First-principles data

At the DFT-r2SCAN level, orthorhombic ordered Ta0.5Nb0.5Bi (space group Pmm2) (biaxial ε∥ = +2%, (010) plane) shows a distance from Nb to its farthest first-shell neighbor of 2.896 Å and a (010) out-of-plane strain of -2.498 %. According to DFT-r2SCAN, orthorhombic MoNb3Ru2 (space group Cmmm) (biaxial ε∥ = -0.75%, (001) plane) has a distance from Nb to its farthest first-shell neighbor of 3.205 Å and a (001) out-of-plane strain of 0.682 %. According to DFT-r2SCAN, monoclinic NbTaV3 (space group Cm) (3 GPa) has a distance from Nb to its farthest first-shell neighbor of 3.230 Å and a (V − V0)/V0 of -1.554 %.